compound & symmetry & method & result \\
\hline
Fe$_7$Ta$_6$ mu phase & - & r2SCAN+rVV10 & width of the hyperbolic energy window 0.00 eV; CIE 1976 a,b chroma 4; L* 83; a* value -2; b* value 3; minimum plasma frequency over polarization directions 1.38 eV \\
NdMgNi4 & F-43m & r2SCAN & width of the hyperbolic energy window 0.00 eV; CIE 1976 a,b chroma 9; L* 80; a* value 3; b* value 9; minimum plasma frequency over polarization directions 3.34 eV \\
MoNb$_8$Ti$_2$ & C2/m, No. 12 & r2SCAN & width of the hyperbolic energy window 0.00 eV; CIE 1976 a,b chroma 2; L* 79; a* value 2; b* value 0.0; minimum plasma frequency over polarization directions 4.45 eV \\
CaAuP & P63/mmc & r2SCAN & width of the hyperbolic energy window 0.00 eV; CIE 1976 a,b chroma 5; L* 74; a* value -1; b* value 5; planar-surface α$_s$ 59 % \\
GeS$_2$Sc$_4$ & Cmcm, No. 63 & r2SCAN+rVV10 & width of the hyperbolic energy window 0.00 eV; CIE 1976 a,b chroma 2; L* 69; a* value -1; b* value -1; minimum plasma frequency over polarization directions 2.01 eV \\
C$_2$GeNb$_4$ & Cmcm, No. 63 & r2SCAN & width of the hyperbolic energy window 0.00 eV; CIE 1976 a,b chroma 5; L* 79; a* value 0.00; b* value 5; minimum plasma frequency over polarization directions 2.86 eV \\
B$_2$W$_3$ & I4$_1$/amd, No. 141 & r2SCAN & width of the hyperbolic energy window 0.00 eV; CIE 1976 a,b chroma 7; L* 81.5; a* value -1; b* value 7; minimum plasma frequency over polarization directions 5.03 eV \\
CuGeSc & P$\bar{6}$2m, No. 189 & r2SCAN & width of the hyperbolic energy window 0.00 eV; CIE 1976 a,b chroma 2; L* 75; a* value 0.00; b* value 2; minimum plasma frequency over polarization directions 1.46 eV \\
Au$_3$LaSi$_2$ & Cmcm, No. 63 & r2SCAN & width of the hyperbolic energy window 0.00 eV; CIE 1976 a,b chroma 1.1; L* 78; a* value 0.00; b* value 1; minimum plasma frequency over polarization directions 4.37 eV \\
N$_4$Sc$_3$Zr$_2$ & P$\bar{3}$m1, No. 164 & r2SCAN & width of the hyperbolic energy window 0.00 eV; CIE 1976 a,b chroma 29; L* 81; a* value -7; b* value 28; minimum plasma frequency over polarization directions 2.01 eV \\
BaNi2Cu3 & P6/mmm & r2SCAN & width of the hyperbolic energy window 0.00 eV; CIE 1976 a,b chroma 1; L* 77.4; a* value 0.00; b* value -1; minimum plasma frequency over polarization directions 3.97 eV \\
Fe$_7$V$_6$ & R$\bar{3}$m, No. 166 & r2SCAN & width of the hyperbolic energy window 0.00 eV; CIE 1976 a,b chroma 3; L* 83; a* value 0.00; b* value 3; minimum plasma frequency over polarization directions 2.27 eV \\
SiTi$_8$ & I4/mmm, No. 139 & r2SCAN & width of the hyperbolic energy window 0.00 eV; CIE 1976 a,b chroma 2; L* 77; a* value 2; b* value -1; minimum plasma frequency over polarization directions 2.83 eV \\
MnFeB2 & P21/m & r2SCAN & width of the hyperbolic energy window 0.00 eV; CIE 1976 a,b chroma 4; L* 78; a* value 1; b* value 4; minimum plasma frequency over polarization directions 3.41 eV \\
OSc$_2$ & I4$_1$/amd, No. 141 & r2SCAN & width of the hyperbolic energy window 0.00 eV; CIE 1976 a,b chroma 5; L* 74; a* value -3; b* value 3; minimum plasma frequency over polarization directions 2.32 eV \\
Ca$_4$Ir$_6$O$_{19}$ & I23, No. 197 & r2SCAN & width of the hyperbolic energy window 0.00 eV; CIE 1976 a,b chroma 28; L* 39; a* value 20; b* value -20; planar-surface α$_s$ 65 % \\
Ca2Ni2Cu & Cmce & r2SCAN+rVV10 & width of the hyperbolic energy window 0.00 eV; CIE 1976 a,b chroma 3; L* 77; a* value 1; b* value -2; minimum plasma frequency over polarization directions 3.20 eV \\
Cd$_4$Rb$_3$ & Cmcm, No. 63 & r2SCAN & width of the hyperbolic energy window 0.00 eV; CIE 1976 a,b chroma 4; L* 76; a* value 3; b* value -2; minimum plasma frequency over polarization directions 1.44 eV \\
AlEr$_6$Ga$_2$ & Immm, No. 71 & r2SCAN+rVV10 & width of the hyperbolic energy window 0.00 eV; CIE 1976 a,b chroma 5; L* 77; a* value 0.00; b* value 5; minimum plasma frequency over polarization directions 1.22 eV \\
Al$_3$La$_5$Ni$_2$ & Cmcm, No. 63 & r2SCAN & width of the hyperbolic energy window 0.00 eV; CIE 1976 a,b chroma 5; L* 81; a* value -4; b* value 3; minimum plasma frequency over polarization directions 1.76 eV \\
ThCr2Si2-type As$_2$Ni$_2$Pr & I4/mmm, No. 139 & r2SCAN & width of the hyperbolic energy window 0.00 eV; CIE 1976 a,b chroma 11; L* 74; a* value 6; b* value 9; minimum plasma frequency over polarization directions 4.17 eV \\
Ga$_9$Rh$_3$Sm$_2$ & Cmcm, No. 63 & r2SCAN & width of the hyperbolic energy window 0.00 eV; CIE 1976 a,b chroma 3; L* 79; a* value -3; b* value 0.6; minimum plasma frequency over polarization directions 2.65 eV \\
Sc$_3$SiTe$_2$ & P$\bar{3}$m1, No. 164 & r2SCAN & width of the hyperbolic energy window 0.00 eV; CIE 1976 a,b chroma 2; L* 69; a* value 1; b* value 2; minimum plasma frequency over polarization directions 3.40 eV \\
B$_4$NiY & I4/mmm, No. 139 & r2SCAN & width of the hyperbolic energy window 0.00 eV; CIE 1976 a,b chroma 6; L* 74; a* value 1; b* value 5.6; minimum plasma frequency over polarization directions 2.73 eV \\